Calculated properties

compound & symmetry & case & theory & remark & result \\
\hline
Ta2ZrSi3C6 & P3m1 & - & r2SCAN+D3(BJ) & - & volume 12.5 Å3/atom \\
triclinic intermetallic Ta8MnMo & P-1 & at 10 GPa & r2SCAN+SOC & - & volume 16.3 Å3/atom \\
orthorhombic cobalt copper chromium sulfide CoCuCrS4 & P222 & - & rVV10 & - & bulk modulus B 32 GPa \\
Ba2IrPdO6 & Fm-3m & - & hybrid DFT (HSE06) & not the ground state & net spin moment 0.50 μB/atom \\
CoNi3Ag2 & P2/m & - & DFT-PBEsol & - & volume 12.5 Å3/atom \\
tetragonal intermetallic VCo3Al2 & P4/mmm & - & DFT (r2SCAN) & - & lowest zone-center optical phonon frequency (negative if imaginary) 153.4 cm-1 \\
AlBAs2 & R3m & - & DFT (r2SCAN) & - & calculated energy gap 0.86 eV \\
ZrCo2Ge & Immm & - & HISS & - & density of states N(E) averaged over approximately E_F ± 0.4 eV 0.273 states/eV per atom; spin polarization around the Fermi energy -40.92 %; largest atomic spin magnetic moment 1.503 μB \\